crystal & symmetry & case & theory & result \\
\hline
SrGeO3 & Pm-3m & temperature: 300 & Boltzmann equation in PET-MAD (on a structure that the potential relaxed and DFT didn't) & phonon mean-free-path at a normalised accumulated thermal conductivity of 0.5 at 300 K (Peierls–Boltzmann equation, ML interatomic potential) 13.2 nm \\
Bi$_2$Mg$_2$Ca & P-3m1, No. 164 & temperature: 300 & Boltzmann equation in PET-MAD (on a structure that the potential relaxed and DFT didn't) & phonon mean-free-path at a normalised accumulated thermal conductivity of 0.5 at 300 K (Peierls–Boltzmann equation, ML interatomic potential) 54.4 nm \\
chalcopyrite cadmium silicon diarsenide & - & temperature: 300, grain: 50 & Boltzmann equation in PET-MAD (on a structure that the potential relaxed and DFT didn't) & phonon mean-free-path at a normalised accumulated thermal conductivity of 0.5 at 300 K (Peierls–Boltzmann equation, ML interatomic potential) 237.5 nm; average lattice thermal conductivity at 300 K for a grain size of 50 nm (BTE, machine-learning potential) 2.6 W/(m·K) \\
GeSiO$_4$ & Cmcm, No. 63 & temperature: 300 & Boltzmann equation in PET-MAD (on a structure that the potential relaxed and DFT didn't) & phonon mean-free-path at a normalised accumulated thermal conductivity of 0.5 at 300 K (Peierls–Boltzmann equation, ML interatomic potential) 61.0 nm \\
InNa$_3$O$_2$F$_2$ & R-3m, No. 166 & temperature: 300 & Boltzmann equation in PET-OMAD (on a structure that the potential relaxed and DFT didn't) & phonon mean-free-path at a normalised accumulated thermal conductivity of 0.5 at 300 K (Peierls–Boltzmann equation, ML interatomic potential) 10.5 nm \\
ScNiBi & F-43m & temperature: 300 & Boltzmann equation in PET-OMat (on a structure that the potential relaxed and DFT didn't) & phonon mean-free-path at a normalised accumulated thermal conductivity of 0.5 at 300 K (Peierls–Boltzmann equation, ML interatomic potential) 60.4 nm \\
NaBaP & P-62m & temperature: 300 & Boltzmann equation in PET-MAD (on a structure that the potential relaxed and DFT didn't) & phonon mean-free-path at a normalised accumulated thermal conductivity of 0.5 at 300 K (Peierls–Boltzmann equation, ML interatomic potential) 29.7 nm \\
Al$_2$Zn$_2$Te$_5$ & Imm2, No. 44 & temperature: 300, grain: 50 & Boltzmann equation in PET-MAD (on a structure that the potential relaxed and DFT didn't) & phonon mean-free-path at a normalised accumulated thermal conductivity of 0.5 at 300 K (Peierls–Boltzmann equation, ML interatomic potential) 87.0 nm; average lattice thermal conductivity at 300 K for a grain size of 50 nm (BTE, machine-learning potential) 2.6 W/(m·K) \\
Ga$_2$Bi$_2$Te$_5$ & P-3m1, No. 164 & temperature: 300 & Boltzmann equation in PET-MAD (on a structure that the potential relaxed and DFT didn't) & phonon mean-free-path at a normalised accumulated thermal conductivity of 0.5 at 300 K (Peierls–Boltzmann equation, ML interatomic potential) 37.1 nm \\
ZrSrAs$_2$O$_8$ & I-4, No. 82 & temperature: 300 & Boltzmann equation in PET-MAD (on a structure that the potential relaxed and DFT didn't) & phonon mean-free-path at a normalised accumulated thermal conductivity of 0.5 at 300 K (Peierls–Boltzmann equation, ML interatomic potential) 17.9 nm \\
AuLuO$_2$ & P6$_3$/mmc, No. 194 & temperature: 300 & Boltzmann equation in PET-MAD (on a structure that the potential relaxed and DFT didn't) & phonon mean-free-path at a normalised accumulated thermal conductivity of 0.5 at 300 K (Peierls–Boltzmann equation, ML interatomic potential) 84.2 nm \\
AcGaO$_3$ & Pm-3m, No. 221 & temperature: 300 & Boltzmann equation in PET-MAD (on a structure that the potential relaxed and DFT didn't) & phonon mean-free-path at a normalised accumulated thermal conductivity of 0.5 at 300 K (Peierls–Boltzmann equation, ML interatomic potential) 6.7 nm \\
Zn$_2$SrN$_2$ & P-3m1, No. 164 & temperature: 300, grain: 50 & Boltzmann equation in PET-MAD (on a structure that the potential relaxed and DFT didn't) & phonon mean-free-path at a normalised accumulated thermal conductivity of 0.5 at 300 K (Peierls–Boltzmann equation, ML interatomic potential) 27.1 nm; average lattice thermal conductivity at 300 K for a grain size of 50 nm (BTE, machine-learning potential) 5.4 W/(m·K) \\
PtGeS & Pca21 & temperature: 300 & Boltzmann equation in PET-OMAD (on a structure that the potential relaxed and DFT didn't) & phonon mean-free-path at a normalised accumulated thermal conductivity of 0.5 at 300 K (Peierls–Boltzmann equation, ML interatomic potential) 147.9 nm \\
LaOI & P4/nmm & temperature: 300 & Boltzmann equation in PET-MAD (on a structure that the potential relaxed and DFT didn't) & phonon mean-free-path at a normalised accumulated thermal conductivity of 0.5 at 300 K (Peierls–Boltzmann equation, ML interatomic potential) 12.7 nm \\
NiYF$_7$ & P312, No. 149 & temperature: 300 & Boltzmann equation in PET-OMat (on a structure that the potential relaxed and DFT didn't) & phonon mean-free-path at a normalised accumulated thermal conductivity of 0.5 at 300 K (Peierls–Boltzmann equation, ML interatomic potential) 12.4 nm \\